Within r²SCAN, Au4 Ga4 Sr1 (P4_2/nmc, tetragonal) is found to have an absolute value of the nuclear quadrupole coupling constant of gold of 154 MHz and a position of the highest-frequency peak in the gold NQR spectrum of 78.2 MHz.

Within r2SCAN with HSE06 band edges, Sn-site vanadium in inverse spinel Mg2SnO4 (Imma, orthorhombic) (optimal growth conditions for forming the defect) is found to have a midgap formation energy of 0.24 eV.

Sr2CuIrO6 (I4/m) was studied in r2SCAN with spin–orbit coupling, where its copper orbital moment m_orb for the [1 −0.01 −0.01] spin direction equals 0.026 Bohr magnetons, its iridium orbital moment m_orb for the [1 −0.01 −0.01] spin direction equals -0.015 Bohr magnetons, its copper orbital moment m_orb for the [0.02 1 0.15] spin direction equals 0.028 Bohr magnetons and its iridium orbital moment m_orb for the [0.02 1 0.15] spin direction equals -0.014 Bohr magnetons.

Within r2SCAN+rVV10, SrTeS3 (Pna21) is found to have a S rms displacement from equilibrium along a, ⟨u_a²⟩^(1/2), at 298 K of 0.136 Å, a root mean square displacement (RMSD) of S along the crystallographic b axis at 298 K of 0.143 Å and an rms vibrational amplitude of sulfur in the c direction at 298 K of 0.142 Å.

Within r2SCAN+rVV10, Ge2 H4 Rb3 (C2/c, monoclinic) is found to have an average volume per atom of 28.7 Å^3/atom.

Ce2 Fe1 Ir3 Si4 (P-4m2, tetragonal) was studied in r²SCAN, where its electric field gradient V_zz at Fe equals -1.44 ×10²¹ V/m² and its asymmetry parameter η of the Fe EFG tensor equals 0.08.

The complex formed by O-site N and O-site F in rhombohedral LaAlO3 (R-3c, rhombohedral) was studied in PBE0 (remark: the host may rearrange around F_O–N_O(+2)), where its (+1/+2) CTL above the VBM equals 1.58 eV.

Ibam Na3AgO2(001) on Cmc21 Bi2SiO5(100) was studied in r2SCAN+rVV10 with HSE06 band edges (remark: this method missed its lab check), where its barrier height for electrons going from Bi2SiO5 to Na3AgO2 equals 0.58 eV.

A neutral Ge-site vacancy in stannite Cu2CdGeSe4 (at the Ge-rich extreme) was studied in r²SCAN (remark: ends as Cu on Ge's site beside a vacancy of Cu), where its net magnetic moment change Δμ equals 0.0 Bohr magnetons.

TiNb2Mn3 (P4/mmm) was studied in r²SCAN, where its ΔE_hull equals 54 meV atom⁻¹.

Pt2 Si2 Sr3 (Immm, orthorhombic) was studied in r²SCAN, where its visible transmittance T_vis at a film thickness of 10 nm equals 36 %.

Sr-site Fe in cubic perovskite SrTiO3 was studied in r2SCAN with HSE06 band edges (remark: The perfect crystal gains by a distortion that a defect or a carrier set off in another calculation, so it is probably unstable at 0 K, and these numbers are for the undistorted form), where its (+1/+2) CTL above the VBM equals 1.33 eV, its (+1/+2) CTL below the CBM equals 2.01 eV, its (0/+1) CTL above the VBM equals 2.38 eV, its (0/+1) CTL below the CBM equals 0.96 eV and its (−1/0) CTL below the CBM equals 0.13 eV. When SrTiO3 (phase not stated) is measured, the defect level above the valence band is 0.6 eV (for Fe, 973 K, acceptor, approximate).